Simulation summary

When Ba6IrO2 in C2/c is calculated with DFT-r2SCAN, the crystallographic density D_x is 4.36 g/cm^3, the energy above the convex hull of competing phases is 57 meV atom⁻¹, the energy of cohesion is 4.06 eV atom⁻¹ and the Fermi-level density of states is 0.48 per eV per atom.
We ran DFT-r2SCAN on the (130) Zr2FeNi6 surface in C2/m, No. 12 and found that its E_surf is 2.35 J m-2.
We ran Boltzmann equation in r2SCAN, with Ba's mass set to 40 on BaHfN2 in P4/nmm, No. 129 (temperature: 300, mass of: Ba, mass: 40.0) and found that its directionally averaged κ_L at room temperature from the r2SCAN phonon BTE with one element's mass altered is 7.98 W m⁻¹ K⁻¹, its lattice thermal conductivity along the most conductive direction at room temperature (BTE, r2SCAN, atomic mass of one element changed) is 9.89 W m⁻¹ K⁻¹, its smallest principal component of the lattice thermal conductivity tensor at room temperature from the Boltzmann transport equation with r²SCAN and a modified mass for one element is 4.15 W m⁻¹ K⁻¹, its κ_L,max/κ_L,min at room temperature (r²SCAN, BTE, mass of one element modified) is 2.38, its isotopically pure average lattice thermal conductivity at room temperature (r2SCAN, BTE, one element's mass changed) is 8.01 W m⁻¹ K⁻¹ and its mean relative phonon linewidth at room temperature (BTE, r2SCAN, one element's mass changed) is 1.99 %.
We ran r2SCAN+rVV10 on K6MgTe4 in P63mc, No. 186 and found that its magnetic moment is 0.00 μ_B/atom.
We ran G0W0 from r2SCAN on CoIn4 in P4/mmm, No. 123 (start: r²SCAN) and found that its G0W0 quasiparticle lifetime of electrons 2 eV above the Fermi level is 6.3 fs, its G0W0 electron inelastic scattering length at 2 eV is 5.1 nm, its G0W0 quasiparticle lifetime of holes 2 eV below the Fermi level is 2.6 fs, its hole IMFP at 2 eV (G0W0) is 0.7 nm and its G0W0 electron inelastic scattering length at 5 eV is 2.7 nm.
When calcite-type gallium orthoborate in R-3c, No. 167 is calculated with DFT-r2SCAN, the r2SCAN electronic dielectric constant is 3.46.
When Hf6ON in R-3, No. 148 (temperature: 300, grain: 20) is calculated with DFT-PBEsol (remark: without scattering by electrons; metallic, and in good metals electrons carry most of the heat; the lattice part leaves out scattering by electrons, so may be too high), the lattice thermal conductivity along the most conductive direction at room temperature from the Boltzmann transport equation with PBEsol is 14.15 W m⁻¹ K⁻¹, the κ_l,avg (300 K, isotopically pure, BTE, PBEsol) is 13.57 W m⁻¹ K⁻¹, the phonon thermal conductivity in the a direction at room temperature from the BTE with PBEsol force constants is 12.62 W m⁻¹ K⁻¹, the κ_L along b at room temperature (BTE, PBEsol) is 12.62 W m⁻¹ K⁻¹ and the phonon contribution to the thermal conductivity along c at room temperature (Peierls–Boltzmann equation, GGA-PBEsol) is 14.15 W m⁻¹ K⁻¹.
We ran Boltzmann equation in r2SCAN on GeSiO4 in I-4, No. 82 and found that its off-diagonal share of the lattice thermal conductivity at room temperature from r2SCAN Boltzmann transport is 1.83 %, its max-to-min anisotropy ratio of the phonon thermal conductivity at room temperature from r²SCAN BTE calculations is 1.47, its smallest principal value of the lattice thermal conductivity tensor at room temperature from the Boltzmann transport equation with r²SCAN is 8.99 W m⁻¹ K⁻¹, its mean phonon Γ/ω (r2SCAN, 300 K) is 1.7 % and its mean κ_lat at room temperature obtained by solving the phonon Boltzmann equation with r2SCAN force constants is 11.78 W m⁻¹ K⁻¹.
We ran r2SCAN with the gap of HSE06, with independent particles on Mg3Ni2O4(O2) in C2/m, No. 12 and found that its imaginary part of the film's refractive index at 365 nm is 0.00 and its index of refraction of the film at 365 nm is 2.02.
When distorted infinite-layer CaFeO2 is calculated with HSE06, on the structure from r2SCAN, of the electrons alone, at long wavelengths, the Δn is 0.166 and the optical index n is 2.172.
When Sr2YSbO6 in P21/c is calculated with DFT-HSE06, the average volume per atom is 14.0 Å³ per atom.
We ran DFT-r2SCAN on Ti3GeO8 in Cmmm, No. 65 and found that its average volume per atom is 10.2 Å³ per atom.